First-principles data

Q: What does r²SCAN give for K2TeBr4I2 (space group I4/m) (+3% biaxial strain in the (001) plane)?
A: The energy relative to the unstrained cell is 2.440 meV/atom and the mean in-plane stress, positive in tension is 0.311 GPa.

Task: estimate the HSE06+D3(BJ) result for BiSbSe3 (space group R3m) (at 3 GPa) (remark: doubtful: the gap is so narrow that the bands may be crossed or inverted).
Answer: calculated smallest direct gap 0.075 eV

Task: estimate the r²SCAN result for Mg2OS (space group Pmmn) (at 2 GPa).
Answer: calculated band gap 3.91 eV

Task: estimate the r²SCAN result for Zn2CdAl2Se6 (space group P1).
Answer: density 4.624 g/cm³, mean distance to the nearest neighbour 2.412 Å, lattice constant a 7.001 Å, lattice constant b 7.006 Å, lattice constant c 7.619 Å and mean distance from Zn to its 4 nearest neighbours 2.461 Å

Q: What does PET-OMat-S (machine-learned potential) give for IrGe (space group Pnma)?
A: The highest zone-centre vibration of the computed cell is 252.7 cm⁻¹.

Task: estimate the r²SCAN result for Zr2PdZn (space group P4/mmm, no. 123).
Answer: resistivity times mean free path, ρλ (along c) 9.218 10⁻¹⁶ Ω m²

Task: estimate the optPBE-vdW result for Sr2HFCl2 (space group P-4m2, no. 115).
Answer: electron effective mass 0.54 electron masses

Q: What does HSE06 give for MgInGa4S8 (space group F-43m) (-1% uniaxial strain along [111])?
A: The volume is 19.9 Å³ per atom.

Q: What does r²SCAN give for RbNaS (space group P4/nmm)?
A: The lattice constant a is 4.697 Å, the lattice constant c is 7.560 Å, the density is 2.798 g/cm³, the mean distance to the nearest neighbour is 2.996 Å and the mean distance from Rb to its 9 nearest neighbours is 3.502 Å.
When it is measured, a = 4.711, c = 7.56 Å (anti-PbFCl).

Task: estimate the rigid-ion Morse (force field) result for ScLiO2 (space group R-3m, no. 166).
Answer: elastic constant C11 220.6 GPa, elastic constant C12 64.79 GPa, elastic constant C13 59.40 GPa, elastic constant C33 385.1 GPa, elastic constant C44 -9.23 GPa and highest zone-centre vibration of the computed cell 960.7 cm⁻¹

Q: What does BEEF-vdW give for TiNbMo3Al (space group Amm2, no. 38)?
A: The density of states within about 0.2 eV of the Fermi level is 1.015 states/eV per atom.

Task: estimate the HSE06 result for SrCu2O4 (space group Pmna).
Answer: calculated band gap 2.30 eV